Simulation summary

Crystal & System & Functional & Remark & Initial-state Ga 1s binding-energy shift (relative to its element's mean in the defect-free film) [eV] \\
\hline
a-InGaZnO4 obtained at a quenching rate of 270 K ps⁻¹ & Ga atom (neighbours O at 1.81, 1.90, 1.93, 1.97 and 2.12 Å; nearest metal Ga at 2.86 Å), no defects, quench #5 & r²SCAN & not checked against measurements; a learned potential made the glass & -0.37 \\